amorphous InGaZnO4, In atom (bonded to 5 O; to 6 O without the defect; 3.03 Å from the defect) at an O vacancy holding one H (charge -1; as H on metal; the missing O was bonded to 3 In and 1 Zn; nearest metals Zn at 1.5 Å, Zn at 1.7 Å, Zn at 1.8 Å, Zn at 2.4 Å and Zn at 3.2 Å)
functional: r²SCAN
remark: not checked against measurements; a learned potential made the glass; metals trap two of the electrons, and in HSE06 such forms are almost never as stable as charge +1; includes a lasting rearrangement of the glass; without the cell's charged background, about 0.2 eV higher per unit of positive charge; with the core hole its sign may differ
In 1s BE shift (initial state only) vs. mean In BE of the defect-free film: -0.03 eV
ΔE$_{B}$(In 1s, initial state) with respect to the same site in the defect-free cell: 0.06 eV